DFT results

AlZnON (Pmc21, No. 26) was studied in HSE06, where its phonon thermal conductivity along a at 300 K from the BTE with HSE06 force constants equals 29.93 W/mK, its κL along b at 300 K (BTE, HSE06) equals 22.86 W/mK, its BTE-predicted c-direction phonon thermal conductivity κph at 300 K in HSE06 equals 26.84 W/mK, its phonon mean free path at 50% cumulative lattice thermal conductivity at 300 K (BTE, HSE06) equals 177.6 nm, its direction-averaged LTC in the isotopically pure limit at 300 K (phonon BTE at the HSE06 level) equals 27.53 W/mK and its four-phonon scattering fraction for heat-carrying phonons at 300 K (BTE, HSE06) equals 7.8 %.
Within r²SCAN+rVV10, Ni2La2Te (P-6m2, No. 187) is found to have a compression modulus of 73 GPa.
chalcopyrite InCuTe2 was studied in r²SCAN, quasi-harmonic to first order, where its mean linear thermal expansion coefficient at 300 K from r2SCAN equals 9.9 ppm/K, its mean αL (r²SCAN, 300–1000 K) equals 10.3 ppm/K, its mode-averaged Grüneisen parameter at 300 K calculated with the r²SCAN functional equals 1.09 and its r2SCAN thermal pressure coefficient at 300 K equals 1.44 MPa/K. Experimentally, it has a linear thermal expansion coefficient of 7.1 10⁻⁶/K (chalcopyrite, 300 K).
Within r²SCAN, the (102) surface plane of CuPN2 (I-42d, No. 122) is found to have a WF of 5.50 eV.
Within r²SCAN0, MoHfO4 (P2/c, No. 13) is found to have a computed minimum direct band gap of 3.03 eV, a volumetric mass density of 7.99 g cm⁻³ and a decomposition energy (negative if stable) of 58 meV per atom.
Within r²SCAN+rVV10, Ba4SnS5 (I4/m) is found to have a net magnetic moment μ of 0.00 μB/atom.
Within linear response in r²SCAN, Mo4N3 (Imm2, No. 44) is found to have an EPC constant λ of 0.81.
ZrSnB2O6 (R-3, No. 148) was studied in r²SCAN, where its ε_elec from r2SCAN equals 4.25.
Ti3InN (Pm-3m) was studied in r²SCAN+rVV10, where its max. atomic moment equals 0.37 Bohr magnetons, its Js equals 0.00 T, its magnitude of the spin polarization at the Fermi level equals 0.00 % and its FM stabilisation energy against the most favourable competing order equals -7 meV per magnetic atom.
half-Heusler SnPdZr was studied in r²SCAN+rVV10 with independent particles and HSE06's gap, at long wavelengths, where its independent-particle birefringence Δn in the long-wavelength limit equals 0.000 and its long-wavelength refractive index (IPA) equals 4.19.
B2 BePd (Pm-3m, No. 221) was studied in r²SCAN, where its net magnetic moment μ equals 0.00 μB/atom.
B3 BeS was studied in r²SCAN+rVV10, where its V/N equals 14.4 Å³/atom.
Within r²SCAN+U, with HSE06's ε∞, CrNa2RbO4 (I-42m, No. 121) is found to have a low-frequency dielectric constant of 6.7.
SnGe4O9 (C2) was studied in r²SCAN, where its volumetric mass density equals 5.13 g cm⁻³, its decomposition energy (negative if stable) equals 73 meV per atom and its atomization energy per atom equals 4.86 eV per atom.
CaPtGe (Pnma) was studied in r²SCAN, where its lowest mode Grüneisen parameter among Γ-point phonons above 50 cm⁻¹ equals 0.70, its mode Grüneisen parameter of the highest-frequency zone-center phonon equals 1.83, its pressure derivative of the highest zone-centre vibrational frequency equals 4.42 cm⁻¹ per GPa, its highest Γ-point phonon frequency without LO–TO splitting equals 238 cm^-1, its pressure coefficient of the highest-frequency Raman mode equals 4.42 cm⁻¹ per GPa and its bulk modulus under hydrostatic pressure equals 98 GPa.
Within strained cells' stresses (r²SCAN), orthorhombic MgSiN2 (Pna21, No. 33) is found to have a longitudinal modulus CL as entered in AMSET of 338 GPa.
The (100) surface plane of In5Tl3Se8 (P422, No. 89) was studied in r²SCAN+rVV10, where its surface energy equals 0.33 J m-2.
Within r²SCANh, zincospiroffite (Zn2Te3O8) is found to have a computed minimum direct band gap of 4.71 eV, a volumetric mass density of 5.58 g cm⁻³ and a decomposition energy (negative if stable) of -15 meV per atom.
Within HSE06, hexagonal diamond Si (P63/mmc) is found to have a computed minimum direct band gap of 1.70 eV. In the lab, Si (Fd-3m) shows a smallest direct gap of 3.3 eV (approximate direct optical transition threshold).
Within r²SCAN, Ga5Ir6Mn (Immm, No. 71) (remark: the magnetic order is undecided) is found to have a max. atomic moment of 3.93 Bohr magnetons, a Js of 0.00 T, a magnitude of the spin polarization at the Fermi level of 0.00 % and a FM stabilisation energy against the most favourable competing order of -3 meV per magnetic atom.
Within r²SCAN, WBaN3 (P21/c, No. 14) is found to have a volumetric mass density of 7.18 g cm⁻³, a decomposition energy (negative if stable) of 39 meV per atom and an atomization energy per atom of 5.66 eV per atom.
Within r²SCAN+rVV10, Cs6HfS4 (P63mc) is found to have a hyperbolic bandwidth of 0.00 eV, a chroma √(a*² + b*²) of 11, a perceptual lightness L* of 29, an a* of 8, a b* of -8 and a plasma energy (minimum over polarisation directions) of 0.95 eV.
Within r²SCAN+rVV10, Bi2Pt2Cs (C2/m, No. 12) is found to have a plasma frequency along the a axis of 1.54 eV, a b-axis plasma energy ħω_p of 4.50 eV, a plasma energy along the c direction of 4.19 eV and an ωp (maximum over directions) of 4.50 eV.
Within Boltzmann equation in r²SCAN, TaTbO4 (P2/c, No. 13) (temperature: 300) is found to have an orientation-averaged phonon thermal conductivity at 300 K from r²SCAN Boltzmann transport calculations of 7.30 W/mK, a minimum over directions of the r2SCAN lattice thermal conductivity (LTC) at 300 K of 5.36 W/mK, a κL anisotropy (max/min) at 300 K from the r²SCAN phonon BTE of 1.69, a mean phonon Γ/ω at 300 K (r2SCAN BTE) of 1.85 % and a fractional contribution of intermode tunnelling to κph at T = 300 K from the phonon Boltzmann equation in r2SCAN of 4.16 %.